{"formula": "amorphous Al2O3 with 7.2 OH per nm²", "case": "surface Al atom (bonded to 5 O, and to F of the adsorbate; 3.5 Å below the adsorbate-free surface's top heavy atom) beside intact adsorbed ClF3, coverage 0.90 per nm²", "xc": "HSE06 ΔSCF on r²SCAN+rVV10 geometries", "remark": "its lab check passed, but had no case like this; one small patch, and a learned potential made the glass; the surface is metastable, as it has a lower form; at best metastable, as a reacted form is lower", "Al 2p3/2 BE shift from the substrate signal [eV]": 0.09}